DFT results

| Compound | Space group | Method | net spin moment [μB per atom] |
|---|---|---|---|
| Li2TiO3 | Cmcm | DFT (PBE) | 0.00 |
| TiTe3 | P21/m | rev-vdW-DF2 | 0.00 |
| Rb2HgO2 | I4/mmm | r2SCAN meta-GGA | 0.00 |
| Ba3Mn2Hg2As2 | I4/mmm | r2SCAN meta-GGA | 0.00 |